PbSnSTe(11-20) slab (R3m, No. 160), 6.5 Å thick
functional: PBEsol
conduction band minimum below the vacuum level: 4.1 eV